Computed values

Task: estimate the hybrid DFT (HSE06) result for a (110) slab of lanthanum yttrium sulfide in P2_1/m (thickness t = 10.6 Å).
Answer: electron affinity 4.1 eV

Task: estimate the hybrid DFT (HSE06) result for the (10-10) surface of MgCd2S3 in P-3m1 (13.1 Å film).
Answer: mean distance to the nearest neighbour 2.515 Å, distance between the film's outermost nuclei 12.52 Å and shortest distance between two atoms 2.398 Å

Task: estimate the DFT (LDA) result for the (0001) surface of Ni3Au2In2 in R-3m (13.3 Å film) (remark: doubtful: it includes the strain energy of another functional's geometry).
Answer: surface energy 1.4 J/m²

Q: What does hybrid DFT (HSE06) give for Cd4ZnS5 in Imm2?
A: The volume is 24 Å³ per atom.

Task: estimate the DFT (PBEsol) result for a neutral Zn vacancy (site 2 of 3) in Au4Zn3In in P4/mmm (32-atom cell, from the pure elements).
Answer: formation energy 0.5 eV

Task: estimate the DFT (PBEsol) result for Al3Co4Ti2 in P-3m1.
Answer: density of states within about 0.4 eV of the Fermi level 0.683 states/eV per atom, spin polarisation near the Fermi level 14.09 % and largest spin moment on one atom 0.459 μB

Q: What does DFT (PBEsol) give for a (11-20) slab of AlHPRb in P6_3mc (thickness t = 5.9 Å)?
A: The electron affinity is 2.6 eV.

Task: estimate the DFT (PBEsol) result for GaSc2Zn in Fm-3m.
Answer: density of states within about 0.2 eV of the Fermi level 0.674 states/eV per atom and mean Fermi velocity 3.037 10⁵ m/s

Task: estimate the hybrid DFT (HSE06) result for Ca replacing Mg in Cl4Li2Mg in Cmmm (sublattice concentration 1/4) (remark: doubtful: it includes the strain energy of another functional's geometry).
Answer: substitution energy -1.2 eV

Task: estimate the hybrid DFT (HSE06) result for the (001) surface of La3IrPt in C2/m (9.4 Å film).
Answer: calculated band gap 0.0 eV

Q: What does DFT (r2SCAN) give for the (10-11) surface of Nb7Rh6 in R-3m (4.4 Å film)?
A: The mean distance to the nearest neighbour is 2.546 Å, the distance between the film's outermost nuclei is 3.564 Å and the shortest distance between two atoms is 2.515 Å.

Task: estimate the DFT (r2SCAN) result for dicobalt germanide in P4/nmm.
Answer: density of states within about 0.4 eV of the Fermi level 0.767 states/eV per atom, spin polarisation near the Fermi level -47.61 % and largest spin moment on one atom 1.436 μB

Task: estimate the DFT (r2SCAN) result for Si substituting for Sn in Mg3CdSn2O8 in C2/m (1 in 4).
Answer: lattice constant a 10.50 Å, lattice constant b 6.148 Å, lattice constant c 6.111 Å, mean distance from the doped site to its 6 nearest neighbours 1.863 Å and change in volume per atom -4.005 %

Q: What does PET-OMat-S (machine-learned potential) give for a (110) slab of Ta5W in P4/mmm (thickness t = 6.9 Å)?
A: The surface energy is 2.4 J/m².

Q: What does HISS give for AgCl5FFrSn in P1?
A: The volume is 32 Å³ per atom.

Q: What does DFT (r2SCAN) give for Bi2CdSr2 in Cmc2_1?
A: The formation energy is -0.9 eV per atom.